Relaxed structures from a DFT study of Cu on Ag's site at the 1/2⟨110⟩ edge dislocation in Ag (Fm-3m)

They can include metastable forms and reference structures, such as a clean host or a free molecule. Learned potentials proposed many of the starting structures, and made any amorphous part.

The defect in the dipole's cell (Ag743Cu), relaxed in PBEsol with the first 500 atoms held:
744
Lattice="44.7243 0 0 0.0742 28.0606 2.4825 0 0 9.93" pbc="T T T"
Ag 2.851 1.278 0.74
Ag 5.831 1.37 0.713
Ag 8.823 1.406 0.7
Ag 11.834 1.407 0.698
Ag 14.84 1.382 0.706
Ag 21.371 8.113 0.733
Ag 38.652 0.923 0.821
Ag 41.619 1.02 0.801
Ag 44.594 1.149 0.772
Ag 2.205 8.219 0.763
Ag 18.615 8.267 0.823
Ag 4.942 8.344 0.886
Ag 15.89 8.344 0.969
Ag 7.666 8.354 1.034
Ag 10.408 8.318 1.119
Ag 13.159 8.323 1.093
Ag 7.291 3.689 1.427
Ag 10.323 3.689 1.405
Ag 13.361 3.683 1.412
Ag 16.388 3.652 1.448
Ag 1.283 3.509 1.516
Ag 19.396 3.549 1.497
Ag 4.277 3.631 1.471
Ag 28.517 10.221 1.529
Ag 31.339 10.193 1.513
Ag 34.165 10.188 1.512
Ag 36.99 10.206 1.524
Ag 39.812 10.262 1.542
Ag 34.188 3.17 1.587
Ag 37.128 3.201 1.586
Ag 40.073 3.27 1.574
Ag 43.03 3.377 1.551
Ag 25.702 10.288 1.553
Ag 22.903 10.407 1.585
Ag 42.62 10.367 1.566
Ag 0.684 10.513 1.605
Ag 20.121 10.562 1.635
Ag 39.712 17.345 1.584
Ag 3.462 10.659 1.667
Ag 6.243 10.733 1.748
Ag 17.342 10.686 1.708
Ag 42.49 17.479 1.653
Ag 0.55 17.631 1.697
Ag 3.353 17.748 1.724
Ag 6.171 17.817 1.743
Ag 14.646 17.824 1.748
Ag 9.02 10.729 1.817
Ag 11.79 10.718 1.832
Ag 14.562 10.723 1.789
Ag 8.997 17.844 1.758
Ag 11.822 17.844 1.761
Ag 8.808 5.973 2.09
Ag 11.844 5.965 2.076
Ag 14.892 5.957 2.115
Ag 17.975 5.896 2.209
Ag 5.738 5.956 2.161
Ag 41.464 5.625 2.344
Ag 23.972 5.651 2.331
Ag 44.409 5.737 2.311
Ag 21.005 5.773 2.288
Ag 2.676 5.865 2.253
Ag 38.246 19.675 2.345
Ag 29.819 5.511 2.363
Ag 32.726 5.492 2.366
Ag 35.631 5.503 2.367
Ag 38.542 5.545 2.361
Ag 26.904 5.562 2.354
Ag 35.565 12.558 2.35
Ag 38.371 12.588 2.378
Ag 41.173 12.672 2.41
Ag 43.964 12.809 2.443
Ag 7.437 27.154 2.445
Ag 10.408 27.176 2.444
Ag 13.383 27.163 2.445
Ag 2.026 12.96 2.481
Ag 18.78 12.996 2.5
Ag 4.818 13.067 2.527
Ag 40.976 19.775 2.482
Ag 40.269 26.726 2.541
Ag 43.249 26.849 2.509
Ag 1.503 26.981 2.479
Ag 4.472 27.089 2.455
Ag 7.614 13.105 2.576
Ag 10.404 13.104 2.605
Ag 13.193 13.098 2.594
Ag 15.985 13.076 2.55
Ag 43.745 19.926 2.555
Ag 1.839 20.052 2.575
Ag 4.688 20.14 2.578
Ag 7.549 20.188 2.581
Ag 10.413 20.203 2.584
Ag 13.275 20.193 2.583
Ag 37.287 26.649 2.564
Ag 1.36 1.215 3.238
Ag 4.34 1.331 3.207
Ag 7.325 1.394 3.187
Ag 10.328 1.41 3.181
Ag 13.339 1.399 3.183
Ag 16.335 1.353 3.197
Ag 31.307 7.837 3.17
Ag 34.17 7.833 3.171
Ag 25.595 7.933 3.179
Ag 28.447 7.867 3.174
Ag 37.033 7.854 3.174
Ag 39.893 7.911 3.177
Ag 22.768 8.042 3.195
Ag 42.737 8.008 3.181
Ag 0.821 8.142 3.21
Ag 36.953 14.933 3.188
Ag 39.749 14.986 3.238
Ag 37.169 0.891 3.308
Ag 40.134 0.966 3.295
Ag 43.105 1.082 3.269
Ag 19.987 8.192 3.252
Ag 3.578 8.291 3.299
Ag 42.539 15.107 3.282
Ag 0.601 15.26 3.319
Ag 17.251 8.322 3.375
Ag 6.304 8.363 3.445
Ag 3.395 15.386 3.351
Ag 6.198 15.457 3.383
Ag 9.004 15.478 3.409
Ag 11.808 15.476 3.415
Ag 14.612 15.46 3.395
Ag 0.195 22.325 3.434
Ag 3.134 22.431 3.405
Ag 6.052 22.502 3.391
Ag 8.961 22.537 3.387
Ag 11.866 22.54 3.388
Ag 14.774 22.515 3.392
Ag 14.527 8.338 3.522
Ag 41.941 22.197 3.485
Ag 9.034 8.334 3.572
Ag 11.785 8.315 3.603
Ag 38.895 22.092 3.571
Ag 5.781 3.67 3.93
Ag 8.806 3.692 3.894
Ag 11.843 3.686 3.887
Ag 14.876 3.675 3.91
Ag 41.549 3.32 4.047
Ag 44.516 3.442 4.017
Ag 2.778 3.575 3.977
Ag 17.894 3.609 3.955
Ag 27.108 10.249 4.022
Ag 29.928 10.204 4.002
Ag 32.752 10.188 3.993
Ag 35.578 10.193 3.999
Ag 38.402 10.228 4.015
Ag 24.3 10.341 4.05
Ag 41.218 10.309 4.035
Ag 38.321 17.31 4.025
Ag 35.658 3.181 4.069
Ag 38.599 3.23 4.064
Ag 44.016 10.436 4.065
Ag 21.511 10.482 4.09
Ag 2.073 10.59 4.115
Ag 41.101 17.405 4.104
Ag 18.733 10.634 4.151
Ag 4.852 10.708 4.189
Ag 15.952 10.715 4.233
Ag 43.88 17.557 4.16
Ag 1.949 17.695 4.195
Ag 4.76 17.789 4.216
Ag 7.584 17.835 4.234
Ag 10.41 17.846 4.244
Ag 13.234 17.837 4.239
Ag 43.327 24.556 4.23
Ag 1.575 24.684 4.197
Ag 4.529 24.784 4.176
Ag 7.472 24.844 4.168
Ag 10.412 24.866 4.168
Ag 13.353 24.854 4.169
Ag 7.633 10.738 4.27
Ag 10.406 10.721 4.314
Ag 13.175 10.72 4.3
Ag 40.337 24.427 4.273
Ag 16.433 5.937 4.64
Ag 7.278 5.972 4.6
Ag 10.327 5.968 4.559
Ag 13.363 5.963 4.571
Ag 19.499 5.839 4.736
Ag 4.199 5.92 4.693
Ag 28.363 5.532 4.842
Ag 31.273 5.498 4.847
Ag 34.178 5.494 4.849
Ag 37.086 5.52 4.848
Ag 25.441 5.602 4.827
Ag 40.001 5.581 4.837
Ag 22.495 5.708 4.795
Ag 42.932 5.678 4.812
Ag 1.173 5.801 4.769
Ag 34.163 12.555 4.823
Ag 36.968 12.568 4.845
Ag 39.773 12.623 4.877
Ag 42.57 12.736 4.909
Ag 0.633 12.886 4.944
Ag 39.609 19.711 4.902
Ag 2.988 27.04 4.948
Ag 5.954 27.127 4.931
Ag 14.869 27.143 4.93
Ag 8.922 27.17 4.926
Ag 11.896 27.174 4.927
Ag 3.421 13.022 4.986
Ag 17.383 13.045 5.007
Ag 6.216 13.094 5.035
Ag 42.354 19.851 5.01
Ag 38.779 26.68 5.037
Ag 41.759 26.784 5.008
Ag 44.739 26.916 4.976
Ag 9.01 13.107 5.078
Ag 11.798 13.101 5.087
Ag 14.588 13.092 5.058
Ag 0.425 19.994 5.052
Ag 3.261 20.101 5.06
Ag 6.118 20.168 5.062
Ag 8.981 20.199 5.065
Ag 11.844 20.201 5.067
Ag 14.705 20.178 5.064
Ag 44.594 1.149 5.736
Ag 2.851 1.278 5.705
Ag 5.831 1.37 5.678
Ag 8.823 1.406 5.665
Ag 11.834 1.407 5.663
Ag 14.84 1.382 5.671
Ag 29.877 7.848 5.654
Ag 32.739 7.832 5.652
Ag 35.602 7.84 5.655
Ag 27.019 7.895 5.659
Ag 38.464 7.878 5.658
Ag 24.177 7.982 5.667
Ag 41.318 7.954 5.66
Ag 21.371 8.113 5.698
Ag 44.147 8.07 5.673
Ag 2.206 8.219 5.728
Ag 38.352 14.95 5.695
Ag 41.145 15.039 5.744
Ag 38.651 0.923 5.786
Ag 41.619 1.02 5.766
Ag 18.615 8.267 5.788
Ag 43.932 15.184 5.784
Ag 1.997 15.329 5.818
Ag 4.796 15.429 5.849
Ag 4.942 8.344 5.851
Ag 15.89 8.344 5.934
Ag 16.013 15.44 5.86
Ag 7.601 15.472 5.88
Ag 10.407 15.479 5.898
Ag 13.21 15.471 5.89
Ag 43.437 22.262 5.939
Ag 1.668 22.382 5.9
Ag 4.594 22.471 5.879
Ag 7.507 22.523 5.871
Ag 10.414 22.542 5.87
Ag 13.32 22.531 5.872
Ag 7.666 8.354 5.999
Ag 40.428 22.137 6.005
Ag 10.408 8.318 6.084
Ag 13.159 8.323 6.058
Ag 4.277 3.631 6.436
Ag 7.291 3.689 6.392
Ag 10.324 3.689 6.37
Ag 13.361 3.683 6.378
Ag 16.388 3.652 6.413
Ag 40.073 3.27 6.54
Ag 43.03 3.377 6.516
Ag 1.283 3.509 6.481
Ag 19.396 3.549 6.462
Ag 28.517 10.221 6.494
Ag 31.34 10.193 6.478
Ag 34.165 10.188 6.477
Ag 36.99 10.206 6.489
Ag 25.702 10.289 6.518
Ag 39.812 10.262 6.507
Ag 42.62 10.367 6.531
Ag 39.712 17.345 6.549
Ag 34.188 3.17 6.552
Ag 37.128 3.201 6.55
Ag 22.903 10.407 6.55
Ag 0.684 10.512 6.57
Ag 20.121 10.562 6.6
Ag 3.462 10.659 6.632
Ag 42.49 17.479 6.618
Ag 8.942 24.859 6.65
Ag 6.243 10.733 6.713
Ag 17.343 10.687 6.673
Ag 0.55 17.631 6.662
Ag 3.353 17.748 6.689
Ag 6.171 17.817 6.708
Ag 8.997 17.844 6.723
Ag 11.822 17.844 6.725
Ag 14.646 17.824 6.713
Ag 41.834 24.489 6.733
Ag 0.092 24.622 6.695
Ag 3.054 24.738 6.667
Ag 6.001 24.819 6.653
Ag 14.825 24.834 6.654
Ag 11.883 24.864 6.651
Ag 9.02 10.73 6.781
Ag 11.79 10.718 6.797
Ag 14.563 10.723 6.754
Ag 38.835 24.379 6.779
Ag 11.843 5.965 7.041
Ag 5.738 5.956 7.126
Ag 8.807 5.973 7.055
Ag 14.893 5.957 7.08
Ag 2.676 5.865 7.218
Ag 17.974 5.896 7.174
Ag 29.819 5.511 7.328
Ag 32.726 5.492 7.331
Ag 35.631 5.503 7.332
Ag 38.542 5.546 7.326
Ag 26.904 5.562 7.319
Ag 41.464 5.625 7.309
Ag 23.972 5.651 7.296
Ag 44.409 5.737 7.276
Ag 21.005 5.773 7.252
Ag 35.565 12.558 7.314
Ag 38.371 12.589 7.343
Ag 38.246 19.675 7.31
Ag 41.173 12.673 7.375
Ag 43.964 12.809 7.408
Ag 2.026 12.96 7.446
Ag 40.976 19.775 7.447
Ag 1.503 26.981 7.444
Ag 4.472 27.089 7.42
Ag 7.437 27.154 7.41
Ag 10.408 27.176 7.409
Ag 13.383 27.163 7.411
Ag 18.78 12.996 7.465
Ag 4.818 13.067 7.492
Ag 7.614 13.105 7.541
Ag 15.985 13.076 7.515
Ag 43.745 19.926 7.52
Ag 1.839 20.052 7.54
Ag 4.688 20.14 7.543
Ag 7.549 20.188 7.546
Ag 10.413 20.203 7.549
Ag 13.275 20.193 7.548
Ag 37.287 26.649 7.529
Ag 40.269 26.726 7.506
Ag 43.249 26.849 7.474
Ag 10.404 13.104 7.57
Ag 13.192 13.098 7.559
Ag 10.327 1.41 8.146
Ag 13.339 1.398 8.148
Ag 31.307 7.837 8.135
Ag 34.17 7.833 8.136
Ag 25.595 7.933 8.144
Ag 28.447 7.867 8.139
Ag 37.033 7.854 8.139
Ag 39.893 7.911 8.141
Ag 42.737 8.008 8.146
Ag 43.105 1.082 8.234
Ag 1.36 1.215 8.203
Ag 4.34 1.331 8.172
Ag 7.325 1.394 8.152
Ag 16.335 1.353 8.162
Ag 22.768 8.043 8.16
Ag 0.821 8.142 8.175
Ag 19.987 8.192 8.217
Ag 36.954 14.932 8.153
Ag 39.749 14.986 8.203
Ag 42.539 15.107 8.247
Ag 37.169 0.891 8.273
Ag 40.134 0.966 8.26
Ag 3.578 8.291 8.264
Ag 17.251 8.322 8.34
Ag 0.601 15.26 8.284
Ag 3.395 15.386 8.316
Ag 6.198 15.457 8.348
Ag 6.304 8.363 8.41
Ag 9.004 15.478 8.374
Ag 11.808 15.476 8.38
Ag 14.612 15.46 8.36
Ag 41.941 22.198 8.45
Ag 0.196 22.325 8.399
Ag 3.134 22.43 8.37
Ag 6.052 22.502 8.356
Ag 8.961 22.537 8.352
Ag 11.866 22.54 8.353
Ag 14.774 22.515 8.357
Ag 9.034 8.333 8.537
Ag 14.527 8.338 8.487
Ag 38.895 22.092 8.536
Ag 11.785 8.315 8.568
Ag 2.778 3.575 8.942
Ag 17.894 3.609 8.92
Ag 5.782 3.67 8.895
Ag 8.805 3.692 8.86
Ag 11.843 3.686 8.852
Ag 14.877 3.675 8.874
Ag 35.658 3.181 9.034
Ag 38.599 3.23 9.029
Ag 41.55 3.319 9.012
Ag 44.516 3.442 8.982
Ag 27.108 10.249 8.987
Ag 29.928 10.204 8.967
Ag 32.752 10.188 8.958
Ag 35.578 10.193 8.964
Ag 38.402 10.228 8.98
Ag 24.3 10.341 9.015
Ag 41.218 10.309 9
Ag 44.016 10.436 9.03
Ag 38.321 17.309 8.989
Ag 21.51 10.483 9.055
Ag 2.073 10.59 9.08
Ag 18.732 10.634 9.116
Ag 41.101 17.405 9.068
Ag 43.88 17.557 9.124
Ag 4.529 24.783 9.141
Ag 7.472 24.844 9.133
Ag 10.413 24.866 9.133
Ag 13.353 24.854 9.134
Ag 4.852 10.708 9.154
Ag 7.633 10.737 9.235
Ag 15.952 10.715 9.198
Ag 1.949 17.695 9.159
Ag 4.761 17.789 9.18
Ag 7.584 17.835 9.198
Ag 10.41 17.847 9.208
Ag 13.234 17.837 9.203
Ag 40.337 24.427 9.238
Ag 43.327 24.556 9.195
Ag 1.575 24.684 9.162
Ag 10.405 10.721 9.279
Ag 13.175 10.721 9.265
Ag 10.328 5.968 9.524
Ag 13.363 5.963 9.535
Ag 16.434 5.937 9.606
Ag 7.278 5.973 9.566
Ag 1.173 5.801 9.734
Ag 19.5 5.839 9.701
Ag 4.199 5.92 9.658
Ag 28.363 5.532 9.807
Ag 31.273 5.498 9.812
Ag 34.178 5.494 9.814
Ag 37.086 5.52 9.813
Ag 25.441 5.602 9.792
Ag 40.001 5.581 9.802
Ag 22.495 5.708 9.76
Ag 42.932 5.678 9.777
Ag 34.163 12.555 9.788
Ag 36.968 12.568 9.81
Ag 39.773 12.623 9.842
Ag 42.57 12.736 9.874
Ag 0.633 12.886 9.909
Ag 39.609 19.711 9.866
Ag 44.739 26.916 9.94
Ag 2.988 27.04 9.912
Ag 5.954 27.127 9.895
Ag 14.869 27.143 9.894
Ag 8.921 27.17 9.89
Ag 11.896 27.174 9.892
Ag 3.421 13.022 9.951
Ag 17.383 13.045 9.972
Ag 6.216 13.094 10
Ag 9.01 13.106 10.043
Ag 14.588 13.092 10.023
Ag 42.354 19.851 9.974
Ag 0.425 19.994 10.016
Ag 3.261 20.101 10.024
Ag 6.118 20.168 10.026
Ag 8.981 20.199 10.029
Ag 11.844 20.201 10.031
Ag 14.705 20.178 10.028
Ag 38.779 26.68 10.001
Ag 41.759 26.784 9.972
Ag 11.798 13.101 10.052
Ag 29.877 7.848 10.619
Ag 32.739 7.832 10.617
Ag 35.602 7.84 10.62
Ag 27.019 7.895 10.624
Ag 38.464 7.878 10.623
Ag 24.177 7.982 10.632
Ag 41.318 7.954 10.625
Ag 44.147 8.07 10.638
Ag 38.352 14.95 10.66
Ag 41.145 15.039 10.708
Ag 43.932 15.184 10.748
Ag 1.997 15.329 10.782
Ag 4.796 15.429 10.813
Ag 16.014 15.439 10.824
Ag 7.601 15.472 10.844
Ag 4.595 22.471 10.843
Ag 7.507 22.523 10.835
Ag 10.414 22.542 10.834
Ag 13.32 22.531 10.836
Ag 10.406 15.479 10.862
Ag 13.21 15.471 10.854
Ag 43.437 22.262 10.903
Ag 1.668 22.382 10.864
Ag 40.428 22.137 10.969
Ag 3.054 24.739 11.631
Ag 6.002 24.819 11.617
Ag 14.825 24.834 11.618
Ag 8.943 24.859 11.614
Ag 11.883 24.864 11.615
Ag 38.835 24.379 11.743
Ag 41.834 24.489 11.697
Ag 0.092 24.622 11.659
Ag 17.829 1.309 0.728
Ag 26.767 0.94 0.819
Ag 29.735 0.877 0.828
Ag 32.713 0.858 0.829
Ag 35.685 0.87 0.827
Ag 23.795 1.048 0.796
Ag 20.813 1.185 0.762
Ag 22.385 3.411 1.54
Ag 28.304 3.213 1.583
Ag 31.246 3.173 1.586
Ag 25.353 3.293 1.569
Ag 25.837 17.395 1.587
Ag 23.055 17.513 1.65
Ag 20.269 17.663 1.696
Ag 17.465 17.768 1.726
Ag 32.771 19.719 2.148
Ag 30.022 19.699 2.212
Ag 35.52 19.692 2.203
Ag 32.761 12.555 2.338
Ag 27.154 12.616 2.385
Ag 29.956 12.571 2.353
Ag 24.358 12.711 2.421
Ag 27.284 19.793 2.377
Ag 21.569 12.854 2.459
Ag 24.56 19.8 2.475
Ag 25.29 26.747 2.54
Ag 22.307 26.881 2.504
Ag 19.328 27.013 2.471
Ag 16.355 27.111 2.451
Ag 21.8 19.958 2.55
Ag 18.984 20.08 2.573
Ag 16.136 20.156 2.579
Ag 31.277 26.631 2.576
Ag 34.286 26.623 2.571
Ag 28.271 26.66 2.564
Ag 19.322 1.25 3.226
Ag 31.374 14.932 3.155
Ag 34.162 14.928 3.152
Ag 25.789 15.027 3.242
Ag 28.58 14.958 3.191
Ag 28.251 0.901 3.307
Ag 31.218 0.856 3.307
Ag 34.197 0.857 3.31
Ag 25.283 0.989 3.291
Ag 22.308 1.114 3.26
Ag 23.002 15.15 3.288
Ag 20.213 15.297 3.324
Ag 17.415 15.407 3.36
Ag 20.641 22.356 3.432
Ag 17.696 22.455 3.404
Ag 23.64 22.223 3.486
Cu 26.624 22.153 3.55
Ag 29.703 22.063 3.647
Ag 32.767 22.067 3.678
Ag 35.814 22.061 3.654
Ag 32.773 17.314 3.921
Ag 35.543 17.301 3.949
Ag 23.872 3.348 4.038
Ag 20.893 3.48 4.002
Ag 30.003 17.304 3.953
Ag 27.22 17.358 4.024
Ag 26.83 3.248 4.059
Ag 29.776 3.188 4.067
Ag 32.716 3.165 4.068
Ag 24.449 17.455 4.106
Ag 21.666 17.593 4.159
Ag 18.87 17.723 4.195
Ag 16.057 17.802 4.22
Ag 22.237 24.583 4.225
Ag 19.258 24.713 4.192
Ag 16.3 24.804 4.175
Ag 28.183 24.325 4.295
Ag 31.245 24.339 4.345
Ag 34.293 24.341 4.345
Ag 25.246 24.421 4.257
Ag 37.326 24.351 4.318
Ag 31.404 19.711 4.648
Ag 34.151 19.711 4.644
Ag 28.555 12.586 4.85
Ag 31.36 12.559 4.825
Ag 28.679 19.674 4.763
Ag 36.886 19.674 4.751
Ag 25.755 12.656 4.885
Ag 22.963 12.778 4.922
Ag 25.962 19.82 4.872
Ag 17.842 27.067 4.941
Ag 20.175 12.929 4.961
Ag 23.2 19.883 5.005
Ag 20.402 20.025 5.048
Ag 29.755 26.623 5.046
Ag 26.781 26.693 5.035
Ag 23.808 26.804 5.001
Ag 20.82 26.948 4.968
Ag 17.563 20.123 5.06
Ag 32.775 26.619 5.055
Ag 35.788 26.63 5.052
Ag 32.768 14.931 5.632
Ag 35.557 14.928 5.649
Ag 20.814 1.185 5.726
Ag 17.829 1.308 5.692
Ag 29.979 14.935 5.652
Ag 27.184 14.981 5.697
Ag 24.394 15.082 5.748
Ag 26.768 0.945 5.785
Ag 29.739 0.881 5.793
Ag 32.708 0.853 5.79
Ag 35.683 0.869 5.791
Ag 23.794 1.052 5.761
Ag 21.607 15.224 5.79
Ag 18.815 15.359 5.824
Ag 22.127 22.294 5.937
Ag 19.164 22.41 5.898
Ag 16.234 22.489 5.879
Ag 28.123 22.076 6.039
Ag 25.145 22.187 5.977
Ag 37.351 22.067 6.102
Ag 31.237 22.065 6.15
Ag 34.286 22.064 6.156
Ag 31.387 17.313 6.414
Ag 34.156 17.31 6.411
Ag 28.305 3.215 6.548
Ag 25.353 3.294 6.534
Ag 22.384 3.413 6.505
Ag 28.614 17.309 6.469
Ag 36.931 17.296 6.466
Ag 25.835 17.395 6.539
Ag 31.248 3.175 6.551
Ag 23.057 17.518 6.617
Ag 20.27 17.664 6.661
Ag 17.465 17.769 6.69
Ag 23.729 24.52 6.728
Ag 20.743 24.653 6.688
Ag 17.776 24.764 6.663
Ag 29.712 24.336 6.804
Ag 32.767 24.34 6.829
Ag 35.812 24.341 6.817
Ag 26.721 24.412 6.791
Ag 32.774 19.72 7.114
Ag 30.029 19.697 7.181
Ag 35.52 19.692 7.169
Ag 27.154 12.614 7.349
Ag 29.957 12.568 7.319
Ag 32.761 12.557 7.304
Ag 27.306 19.699 7.311
Ag 24.358 12.71 7.386
Ag 21.569 12.853 7.423
Ag 24.581 19.821 7.433
Ag 19.329 27.013 7.435
Ag 16.356 27.111 7.416
Ag 21.807 19.96 7.515
Ag 18.987 20.08 7.538
Ag 16.136 20.156 7.544
Ag 31.263 26.62 7.531
Ag 34.282 26.62 7.535
Ag 28.276 26.667 7.533
Ag 25.29 26.756 7.509
Ag 22.31 26.882 7.466
Ag 31.372 14.936 8.121
Ag 34.161 14.929 8.118
Ag 22.304 1.117 8.227
Ag 19.321 1.251 8.191
Ag 25.789 15.021 8.204
Ag 28.582 14.95 8.157
Ag 28.252 0.906 8.273
Ag 31.226 0.866 8.276
Ag 34.198 0.858 8.274
Ag 25.282 0.991 8.257
Ag 23 15.147 8.252
Ag 20.212 15.297 8.289
Ag 17.415 15.407 8.324
Ag 20.64 22.356 8.397
Ag 17.696 22.454 8.369
Ag 26.659 22.117 8.536
Ag 23.63 22.233 8.453
Ag 29.705 22.074 8.607
Ag 32.763 22.067 8.642
Ag 35.813 22.061 8.619
Ag 29.996 17.317 8.922
Ag 32.769 17.317 8.887
Ag 35.542 17.301 8.914
Ag 26.83 3.249 9.025
Ag 29.776 3.189 9.033
Ag 32.718 3.168 9.034
Ag 23.871 3.348 9.004
Ag 20.892 3.481 8.968
Ag 27.223 17.339 8.989
Ag 24.446 17.444 9.064
Ag 21.664 17.592 9.124
Ag 16.299 24.804 9.139
Ag 18.869 17.723 9.159
Ag 16.057 17.802 9.185
Ag 25.222 24.452 9.249
Ag 22.231 24.587 9.189
Ag 19.256 24.713 9.156
Ag 31.246 24.344 9.304
Ag 34.291 24.341 9.309
Ag 28.226 24.374 9.294
Ag 37.326 24.35 9.282
Ag 31.394 19.716 9.615
Ag 34.147 19.712 9.609
Ag 28.655 19.707 9.733
Ag 36.885 19.674 9.715
Ag 28.555 12.588 9.816
Ag 31.358 12.562 9.791
Ag 25.755 12.656 9.85
Ag 22.963 12.777 9.887
Ag 20.175 12.929 9.926
Ag 25.937 19.74 9.867
Ag 20.817 26.95 9.933
Ag 17.841 27.068 9.906
Ag 23.194 19.885 9.965
Ag 20.4 20.025 10.012
Ag 17.563 20.123 10.024
Ag 29.775 26.646 10.02
Ag 32.776 26.621 10.018
Ag 35.788 26.63 10.015
Ag 26.781 26.701 10.006
Ag 23.797 26.815 9.97
Ag 29.975 14.946 10.62
Ag 32.766 14.932 10.596
Ag 35.557 14.927 10.614
Ag 27.185 14.985 10.665
Ag 24.396 15.08 10.713
Ag 21.607 15.222 10.754
Ag 18.815 15.359 10.789
Ag 16.234 22.489 10.844
Ag 22.128 22.293 10.904
Ag 19.164 22.41 10.863
Ag 25.169 22.161 11.012
Ag 28.181 22.109 11.098
Ag 31.244 22.069 11.118
Ag 34.286 22.064 11.12
Ag 37.351 22.067 11.066
Ag 28.602 17.34 11.44
Ag 31.383 17.315 11.378
Ag 34.155 17.31 11.375
Ag 36.93 17.296 11.43
Ag 17.776 24.764 11.629
Ag 23.721 24.515 11.694
Ag 20.741 24.653 11.654
Ag 32.773 24.344 11.795
Ag 35.812 24.341 11.782
Ag 26.718 24.389 11.764
Ag 29.748 24.36 11.786
